Within r2SCAN+rVV10, SOF$_4$ in #44 is found to have a net magnetic moment μ of 0.00 μB per atom.

MgInCl$_3$ in #194 was studied in HSEsol, where its net magnetic moment μ equals 0.00 μB per atom.

Ca$_3$MnN$_3$ in #176 was studied in r²SCAN, where its net magnetic moment μ equals 0.00 μB per atom.

ScCoC$_2$ in #129 was studied in r2SCAN+rVV10, where its net magnetic moment μ equals 0.00 μB per atom.

Within r2SCAN+rVV10, RhSbTe in #198 is found to have a net magnetic moment μ of 0.00 μB per atom.

Within r2SCAN+U, CoTeCl$_5$F in #1 (remark: the magnetic order is undecided) is found to have a net magnetic moment μ of 0.38 μB per atom.

Within HSE06, HoAlO$_3$ in #62 (remark: 4f moments left out) is found to have a net magnetic moment μ of 0.00 μB per atom.

Th$_3$Ni$_3$Bi$_4$ in #220 was studied in GGA-PBE, where its net magnetic moment μ equals 0.00 μB per atom.

PtBrCl in #14 was studied in HSE06+D3, where its net magnetic moment μ equals 0.00 μB per atom.

Within HSE06, wolframite-type MgWO$_4$ in #13 is found to have a net magnetic moment μ of 0.00 μB per atom.

LiGeCl$_3$ in #161 was studied in rev-vdW-DF2, where its net magnetic moment μ equals 0.00 μB per atom.

Pd$_5$Pb$_3$ in #15 was studied in r²SCAN, where its net magnetic moment μ equals 0.00 μB per atom.